r2SCAN+rVV10 predicts that Fe3VS4 (P63mc) has an E_form of -0.7 eV/atom. r2SCAN+DMFT at 600 K with a fixed double counting predicts that NiMo6Te6 (C2/m) (double counting: fixed, bands: r2scan, kelvin: 600) has a DMFT magnetic-ion character of the band-edge states (lesser of the two edge values, 0 if there is no gap or a broad band defines it) of 0.00 %. r2SCAN+rVV10 gives Mg2Sc2Se5 (C2/m) a calculated bandgap energy of 1.6 eV. r2SCAN predicts that the Sb2O5 (331) surface (C2/c) has a surface energy of 1.1 J m-2.